Simulation summary

N8Nb7Ti (Pmm2), Ta atom occupying a Nb lattice site (site 5 of 5), Ta doping level: 7.14% | DFT-r2SCAN | density of states within about 0.4 eV of the Fermi energy 0.265 states/eV per atom
AlSbV6 (Pm-3), neutral Al vacancy defect, 32-site supercell | DFT-PBE | density of states within about 0.4 eV of the Fermi energy 1.333 states/eV per atom | net magnetic moment of the simulation cell (spin only) 3.651 μ_B | highest spin magnetic moment among all atomic sites 0.135 μ_B
TiHf2C2N (I4mm), neutral N vacancy, 30-atom cell | DFT-r2SCAN | density of states within about 0.4 eV of the Fermi energy 0.217 states/eV per atom
N2NbTa (P-6m2) | AM05 | density of states within about 0.4 eV of the Fermi energy 0.191 states/eV per atom